Simulation summary

crystal	space group	method	magnetic moment [μB/atom]
MgMn3CrO8	Cm, No. 8	r2SCAN+U	0.00
BiMoO4	Pnc2, No. 30	r2SCAN+U	0.00